Simulation summary

Compound  Space group  System  Method  Remark  Result  experiment
monoclinic Sc6ZrTiO2  Cm  -  PBEsol  -  volume 17.9 Å³/atom  -
MgNi2O4  I41/a  spins alternating (001) planes  PBEsol  -  lattice constant a 5.853 Å; lattice constant c 8.043 Å; density 4.957 g/cm³; mean distance to the nearest neighbour 1.882 Å  -
tetragonal Mn2GeSe4  I-42m  -  DD-r²SCANH  -  calculated band gap 1.86 eV  -
Y2Bi4O9  C2/m  -  HSE12s  -  calculated band gap 1.97 eV  -
monoclinic KCN (potassium cyanide)  Cc  at 0.5 GPa  r2SCAN  -  onset of strong absorption (10 per μm) 6.754 eV; reflectance at 589 nm 4.389 %; refractive index at 589 nm 1.530; extinction coefficient at 589 nm 0.000; refractive index at 193 nm 1.916; extinction coefficient at 193 nm 0.068  KCN (cubic, Fm-3m) at ambient pressure: refractive index 1.41 (at 589 nm)
VPtGa  Cmcm  -3% uniaxial strain along [010]  HSE06  -  calculated band gap 0.00 eV  -
K4Ca4AsP3  I4mm  -  HSE06  -  calculated band gap 2.29 eV  -
monoclinic HfNi3Si4  Pm  -  HSE06  doubtful: it includes the strain energy of another functional's geometry  formation energy -0.44 eV/atom  -
La2NSF  C2/m  -  r2SCAN  -  calculated smallest direct gap 2.657 eV  -
Ti2SbBi  R-3m  -  PBEsol  -  volume 22.0 Å³/atom  -
rhombohedral BiPTe3  R3m  -  rVV10  -  formation energy 0.02 eV/atom  -
trigonal Ag3AlGa2S6  P31c  +1.6% uniaxial strain along [11-20]  PBEsol+D3  -  calculated band gap 1.02 eV  -
monoclinic Y6ScInN8  P2/m  -  PBEsol  -  volume 13.7 Å³/atom  -
monoclinic Ba5Mg  C2/m  -  r²SCAN+D3(BJ)  -  density of states within about 0.2 eV of the Fermi level 1.425 states/eV per atom  -
Sn2GeSi5  Imm2  -  WC  doubtful: it includes the strain energy of another functional's geometry  energy relative to the Amm2 order 11.55 meV/atom  -
orthorhombic Ba3S  Cmme  -  r²SCAN+D3(BJ)  -  volume 43.8 Å³/atom  -